Relaxed structures from a DFT study of the recoil ejection of Br from the surface of initially bare amorphous HfO2, then modified (added HBr: 0.8 per nm²)

They can include metastable forms, forms that only their symmetry keeps from distorting, and reference structures, such as a clean host or a free molecule. Many lattices were held, and may come from another functional. Learned potentials proposed many of the starting structures, and made any amorphous part.

A slab (1 Br, 7 H, 28 Hf and 59 O atoms), relaxed in r2SCAN with the first 49 atoms held:
95
Lattice="11.0452 0 0 -0.3012 10.8186 0 0 0 25.8" pbc="T T F"
H 3.936 6.808 2
O 4.147 7.473 2.655
H 0.503 1.544 3.021
H 2.618 3.776 3.006
O 1.034 0.885 3.479
O 1.971 3.436 3.627
H 6.892 8.544 3.691
O 1.544 9.102 3.87
O 9.528 8.735 4.066
Hf 3.057 7.979 4.209
H 4.377 10.627 4.22
O 2.018 6.307 4.3
O 4.565 9.685 4.311
O 6.901 8.257 4.61
Hf -0.088 9.996 4.558
O 10.165 4.413 4.75
Hf 2.333 1.742 4.914
O 4.261 1.958 4.916
Hf 1.026 4.792 4.981
H 6.879 6.044 4.958
O 9.872 0.572 5.287
O 6.962 5.309 5.578
O 7.571 2.533 5.751
Hf 8.725 8.243 5.782
O 1.72 0.124 5.932
Hf 5.617 9.168 6.042
O 1.548 3.061 6.13
Hf 8.717 4.309 6.109
O 3.958 7.954 6.117
Hf 5.618 2.347 6.356
O 9.403 6.454 6.389
O 10.53 9.066 6.431
O 5.564 0.263 6.567
Hf 8.797 1.012 6.78
O 7.66 9.826 6.836
O 0.983 5.385 6.872
O 5.046 4.194 6.951
O 6.887 7.56 6.973
O 9.74 2.813 7.215
Hf 6.206 5.764 7.69
O 1.466 8.172 7.661
Hf 0.733 10.249 7.7
Hf -0.152 6.857 7.828
Hf 0.517 3.438 7.92
O 7.726 4.499 7.956
O 4.279 2.079 8.061
O 6.846 1.814 8.203
Hf 3.387 7.977 8.179
O 5.192 9.052 8.168
O 9.931 0.19 8.287
O 4.172 6.143 8.304
O 0.973 1.487 8.363
O 2.808 10.184 8.549
Hf 5.142 0.291 8.636
O 10.334 5.057 8.614
Hf 4.014 3.961 8.745
Hf 7.391 8.716 8.741
O 9.423 8.082 8.84
O 2.043 4.059 9.131
O 6.785 6.892 9.401
Hf 7.462 3.133 9.62
O 5.768 4.434 9.617
O 6.676 10.434 9.574
O 0.468 9.93 9.717
Hf 10.744 1.045 10.012
O 0.49 6.84 9.955
O -0.061 3.124 10.18
O 3.048 8.121 10.248
O 8.739 1.653 10.396
O 4.447 0.236 10.518
O 3.829 2.864 10.574
Hf 10.401 5.153 10.599
O 8.413 4.721 10.661
Hf 2.286 10.088 10.75
Hf 10.284 8.553 10.798
O 7.932 8.659 10.94
Hf 1.934 3.272 10.996
O 1.551 1.247 11.084
O 6.313 2.58 11.208
O 3.423 5.28 11.159
Hf 7.595 6.537 11.183
Hf 7.674 10.757 11.254
O 9.695 10.444 11.41
Hf 2.09 6.791 11.462
Hf 5.064 4.273 11.746
O 9.589 6.783 11.652
O 0.964 4.934 11.808
O 1.031 8.643 11.808
Hf 5.001 1.257 12.169
O 6.272 5.754 12.315
O 6.646 0.266 12.627
O 3.144 10.642 12.661
O 4.476 2.943 13.09
H 2.747 10.336 13.485
Br 2.989 7.091 13.834
